First-principles data

[LAK on r2SCAN geometries] InGaZnO4 (amorphous, quench rate = 3 K/ps), O atom (bonded to 2 In, 1 Ga and 1 Zn at 2.12 to 2.19 Å), pristine structure from quench run 8 (remark: such values missed their lab check; a learned potential made the glass): ¹⁷O quadrupolar coupling constant C_Q = -1.89 MHz